We ran DFT (r2SCAN) on orthorhombic Y₂NCl₃ (Pbcn) (T = 300 K) and found that its median group velocity of heat-carrying phonons along the direction of highest thermal conductivity is 2.3 km/s and its median phonon scattering time for heat-carrying modes in the direction of best heat conduction is 1.3 ps.
We ran DFT (r2SCAN) on CaInAlS4 (Cmcm) (at 600 K) and found that its median group velocity v_g of the heat carriers in the most thermally resistive direction is 2.1 km/s and its median heat-carrier lifetime in the least thermally conductive direction is 6.1 ps.
When orthorhombic Ca₂BN₂H (Pnma) (T = 600 K) is calculated with DFT (r2SCAN), the median group velocity v_g of the heat carriers in the most thermally resistive direction is 2.0 km/s and the median heat-carrier lifetime in the least thermally conductive direction is 2.1 ps.
We ran r2SCAN+rVV10 on trigonal HfTi₂S₆ (P-31m) (T = 300 K) and found that its median group velocity of heat-carrying phonons along the direction of highest thermal conductivity is 2.8 km/s and its median phonon scattering time for heat-carrying modes in the direction of best heat conduction is 24 ps.
We ran DFT (r2SCAN) on orthorhombic MoPt (Pmma) (T = 300 K) and found that its median group velocity of heat-carrying phonons along the direction of highest thermal conductivity is 1.8 km/s and its median phonon scattering time for heat-carrying modes in the direction of best heat conduction is 13 ps.
We ran r2SCAN+rVV10 on Ni2PtS6 (C2/m) (at 600 K) and found that its median group velocity v_g of the heat carriers in the most thermally resistive direction is 1.4 km/s and its median heat-carrier lifetime in the least thermally conductive direction is 43 ps.
When orthorhombic NaScP₂S₆ (Fdd2) (T = 600 K) is calculated with DFT (r2SCAN), the median group velocity of heat-carrying phonons along the direction of highest thermal conductivity is 1.9 km/s and the median phonon scattering time for heat-carrying modes in the direction of best heat conduction is 3.4 ps.
We ran r2SCAN+rVV10 on monoclinic MnSbSe₂I (C2/m) (T = 300 K) and found that its median group velocity v_g of the heat carriers in the most thermally resistive direction is 1.0 km/s and its median heat-carrier lifetime in the least thermally conductive direction is 9.2 ps.
We ran DFT (r2SCAN) on orthorhombic potassium triniobate (Cmcm) (T = 600 K) and found that its median group velocity of heat-carrying phonons along the direction of highest thermal conductivity is 2.5 km/s and its median phonon scattering time for heat-carrying modes in the direction of best heat conduction is 0.77 ps.
When triclinic TeSe (P1) (T = 600 K) is calculated with r2SCAN+rVV10, the median group velocity of heat-carrying phonons along the direction of highest thermal conductivity is 1.6 km/s and the median phonon scattering time for heat-carrying modes in the direction of best heat conduction is 6.4 ps.
When monoclinic CuMoO₃F₂ (P2₁/m) (T = 300 K) is calculated with DFT (r2SCAN), the median group velocity v_g of the heat carriers in the most thermally resistive direction is 1.6 km/s and the median heat-carrier lifetime in the least thermally conductive direction is 1.2 ps.
We ran r2SCAN+U on VO(SeO3) (P21/c) (at 300 K) and found that its median group velocity v_g of the heat carriers in the most thermally resistive direction is 1.6 km/s and its median heat-carrier lifetime in the least thermally conductive direction is 1.5 ps.
We ran DFT (r2SCAN) on monoclinic CuAuSe₂S₂ (P2₁/m) (T = 600 K) and found that its median group velocity v_g of the heat carriers in the most thermally resistive direction is 1.3 km/s and its median heat-carrier lifetime in the least thermally conductive direction is 21 ps.
When tetragonal NaAlTe₂ (I4/mcm) (T = 300 K) is calculated with r2SCAN+rVV10, the median group velocity of heat-carrying phonons along the direction of highest thermal conductivity is 1.7 km/s and the median phonon scattering time for heat-carrying modes in the direction of best heat conduction is 3.2 ps.
When orthorhombic HoSeF (Pnma) (T = 600 K) is calculated with DFT (r2SCAN), the median group velocity of heat-carrying phonons along the direction of highest thermal conductivity is 1.7 km/s and the median phonon scattering time for heat-carrying modes in the direction of best heat conduction is 4.4 ps.
We ran DFT (r2SCAN) on monoclinic BiAu₃O₆ (C2/m) (T = 300 K) and found that its median group velocity v_g of the heat carriers in the most thermally resistive direction is 1.1 km/s and its median heat-carrier lifetime in the least thermally conductive direction is 5.7 ps.
We ran r2SCAN+rVV10 on monoclinic Ba₂Zn₂P₃ (C2/m) (T = 300 K) and found that its median group velocity of heat-carrying phonons along the direction of highest thermal conductivity is 1.7 km/s and its median phonon scattering time for heat-carrying modes in the direction of best heat conduction is 4.8 ps.
When trigonal BiMgIrO₆ (P-31c) (T = 600 K) is calculated with DFT (r2SCAN), the median group velocity of heat-carrying phonons along the direction of highest thermal conductivity is 1.8 km/s and the median phonon scattering time for heat-carrying modes in the direction of best heat conduction is 4.8 ps.
We ran r2SCAN+rVV10 on PtS2 (P63mc) (at 300 K) and found that its median group velocity v_g of the heat carriers in the most thermally resistive direction is 0.66 km/s and its median heat-carrier lifetime in the least thermally conductive direction is 81 ps.
We ran DFT (r2SCAN) on rhombohedral Zr₃Al₄C₆ (R-3m) (T = 300 K) and found that its median group velocity v_g of the heat carriers in the most thermally resistive direction is 2.9 km/s and its median heat-carrier lifetime in the least thermally conductive direction is 19 ps.
We ran DFT (r2SCAN) on Al4TiO8 (C2/m) (at 600 K) and found that its median group velocity of heat-carrying phonons along the direction of highest thermal conductivity is 4.0 km/s and its median phonon scattering time for heat-carrying modes in the direction of best heat conduction is 1.6 ps.
We ran DFT (r2SCAN) on tetragonal CaZnAsF (P4/nmm) (T = 300 K) and found that its median group velocity of heat-carrying phonons along the direction of highest thermal conductivity is 1.7 km/s and its median phonon scattering time for heat-carrying modes in the direction of best heat conduction is 4.2 ps.
We ran r2SCAN+rVV10 on trigonal Gd₂GeCl₂ (P-3m1) (T = 600 K) and found that its median group velocity of heat-carrying phonons along the direction of highest thermal conductivity is 1.7 km/s and its median phonon scattering time for heat-carrying modes in the direction of best heat conduction is 7.9 ps.
We ran r2SCAN+rVV10 on orthorhombic AlPSe₄ (I222) (T = 300 K) and found that its median group velocity of heat-carrying phonons along the direction of highest thermal conductivity is 3.5 km/s and its median phonon scattering time for heat-carrying modes in the direction of best heat conduction is 5.0 ps.
We ran DFT (r2SCAN) on CsGa3(SeO3)2F6 (P63mc) (at 300 K) and found that its median group velocity v_g of the heat carriers in the most thermally resistive direction is 1.3 km/s and its median heat-carrier lifetime in the least thermally conductive direction is 21 ps.
We ran r2SCAN+rVV10 on VWSe2S2 (P-6m2) (at 300 K) and found that its median group velocity v_g of the heat carriers in the most thermally resistive direction is 1.4 km/s and its median heat-carrier lifetime in the least thermally conductive direction is 63 ps.
We ran r2SCAN+rVV10 on orthorhombic Zr₂Se₃S (Pmn2₁) (T = 600 K) and found that its median group velocity of heat-carrying phonons along the direction of highest thermal conductivity is 2.5 km/s and its median phonon scattering time for heat-carrying modes in the direction of best heat conduction is 6.5 ps.
When Ba3Sc2O5Te (P4/mmm) (at 300 K) is calculated with DFT (r2SCAN), the median group velocity of heat-carrying phonons along the direction of highest thermal conductivity is 2.0 km/s and the median phonon scattering time for heat-carrying modes in the direction of best heat conduction is 7.5 ps.
When tetragonal LaYO₂Te (I4mm) (T = 600 K) is calculated with DFT (r2SCAN), the median group velocity v_g of the heat carriers in the most thermally resistive direction is 2.2 km/s and the median heat-carrier lifetime in the least thermally conductive direction is 5.8 ps.
When orthorhombic Ca₂ZnSnO₅ (Cmc2₁) (T = 300 K) is calculated with DFT (r2SCAN), the median group velocity of heat-carrying phonons along the direction of highest thermal conductivity is 2.6 km/s and the median phonon scattering time for heat-carrying modes in the direction of best heat conduction is 3.0 ps.
When layered LiCrO2 (R-3m) (at 600 K) is calculated with r2SCAN+U, the median group velocity of heat-carrying phonons along the direction of highest thermal conductivity is 3.9 km/s and the median phonon scattering time for heat-carrying modes in the direction of best heat conduction is 1.2 ps.
We ran r2SCAN+rVV10 on orthorhombic Sr₂BiAlSe₅ (Cmc2₁) (T = 300 K) and found that its median group velocity of heat-carrying phonons along the direction of highest thermal conductivity is 1.3 km/s and its median phonon scattering time for heat-carrying modes in the direction of best heat conduction is 6.7 ps.